Calculated properties

The substitutional Al-Ti pair (both on Cu sites) in copper (Cu) (Fm-3m, #225) (108-site supercell, 4.41 Å apart, on lattice sites 4.37 Å apart, sharing 2 host neighbours) was studied in RPBE on rescaled r2SCAN geometries (remark: the same calculation in r2SCAN missed its lab check on indium's pairs in Cu and Ag), where its binding energy (positive if they attract) equals 0.018 eV.
Ca and V co-doped wurtzite AlN (8.33% and 4.17% of cation sites, respectively) (stress-free, one quasi-random Al42Ca4V2N48 cell) was studied in hybrid DFT (HSE06) (remark: the same calculation in r2SCAN+rVV10 missed its lab check), where its electromechanical coupling kt² equals 8.0 %.
gaseous CHF2Cl (name: chlorodifluoromethane) was studied in ωB97X-D3(BJ), where its C-H distance equals 1.090 Å, its C-F distance (center to ligand) equals 1.343 Å, its C-Cl distance equals 1.761 Å, its Cl-C-F angle equals 110 degrees, its Cl-C-H angle equals 110 degrees and its F-C-F angle equals 108 degrees.
Within scalar-relativistic ωB97M-V, the isolated neutral Sb–Pb diatomic system (lowest electronic state found, relative to the separate atoms) (remark: not checked against measurements; lacks spin-orbit coupling, which matters here) is found to have an interaction energy (2 Å apart) of 3.104 eV, an interaction energy (2.2 Å apart) of -0.190 eV and an interaction energy (2.4 Å apart) of -1.494 eV.
dissociation of adsorbed cyclo[CH2CH2CH2CH2CH2CH] into cyclo[CH2CH2CH2CH2CHCH]* and H* on Mo(111) was studied in rev-vdW-DF2 (remark: this method missed its lab check), where its activation barrier from the adsorbed reactant equals 0.38 eV.
the gas-phase dissociative electron attachment e⁻ + CF3CF=CHF → CHF=CF⁻ + CF3 (parent molecule: (Z)-1,2,3,3,3-pentafluoropropene) was studied in r2SCAN-D4//ωB97X-D3(BJ) (remark: not checked against measurements), where its thermochemical threshold energy at 0 K equals 2.56 eV.
an isolated pair of neutral Sc and Pb atoms (lowest electronic state found, relative to the separate atoms) was studied in scalar-relativistic MP2 (remark: not checked against measurements; lacks spin-orbit coupling, which matters here), where its interaction energy (1.6 Å apart) equals 18.01 eV, its interaction energy (1.8 Å apart) equals 7.329 eV, its interaction energy (2 Å apart) equals 2.401 eV, its interaction energy (2.2 Å apart) equals 0.680 eV, its interaction energy (2.4 Å apart) equals -0.397 eV and its interaction energy (2.6 Å apart) equals -0.997 eV.
Within rev-vdW-DF2//r2SCAN+rVV10, the ligand transfer F* + AlH(CH3)2 → H* + AlF(CH3)2, which hands H to a top Hf atom (originally bonded to 5 F and 1 O) on amorphous HfO2 with 6.7 F per nm² (1.19 nm² cell) (remark: not checked against measurements; one patch of a glass that a learned potential made; the surface is metastable, as it has a lower form) is found to have an adsorption energy before reaction (negative if bound) of -1.72 eV, a reaction energy (from the separated reactants to the separated products) of 0.24 eV, a reaction energy (from the separated reactants to the adsorbed products, before desorption) of -1.15 eV and a desorption energy of the gaseous product of 1.39 eV.